[scalar-relativistic r2SCAN] pair of neutral Nb and Hf atoms in vacuum, lowest electronic state found: energy of the HOMO with the atoms 0.8 Å apart = -5.47 eV, energy of the HOMO with the atoms 0.9 Å apart = -4.91 eV, energy of the HOMO with the atoms 1 Å apart = -4.42 eV, energy of the HOMO with the atoms 1.1 Å apart = -4.19 eV, energy of the HOMO with the atoms 1.2 Å apart = -4.10 eV, energy of the HOMO with the atoms 1.3 Å apart = -4.02 eV
[harmonic transition-state theory on optB88-vdW//rev-vdW-DF2] reaction Ru(EtCp)(dmpd)* → Ru(cyclo[C(CHCH3)CHCHCHCH])(dmpd)* + H* on Ru(10-11), dmpd: 2,4-dimethylpentadienyl (remark: the same calculation in rev-vdW-DF2 missed its lab check on barriers; close to its periodic image, so may depend on the cell's size): log₁₀(k_−1/s⁻¹), reverse step, per site with θ = 1 for each reacting adsorbate, T = 300 °C = -16.3
[r²SCAN] Al3Sc (#221), carbon trapped by the aluminum vacancy (remark: not checked against measurements): log10 of the vacancy concentration per host atom required to trap 50% of the C at 100 °C = -2.3, log10 of the vacancy concentration per host atom required to trap 50% of the C at 400 °C = -1.6, log10 of the vacancy concentration per host atom required to trap 50% of the C at 800 °C = -1.3
[r2SCAN+rVV10] a-Al2O3 with a surface OH coverage of 7.2 per nm², reaction [C2H3O2]* + MoCl5 → Cl* + [C2H3O2]MoCl4* at a full inhibitor layer of acetic acid (bound by AcOH + OH* → C2H3O2* + H2O; 5.4 per nm²), 1.11 nm² cell (remark: not checked against measurements; an unconfirmed saddle; one patch of a glass that a learned potential made; other bonds change too; the reference layer relaxed to a lower form; the slab has a lower form): transition-state energy relative to the separated reactants = 0.96 eV, activation energy Ea referenced to the adsorbed state = 2.25 eV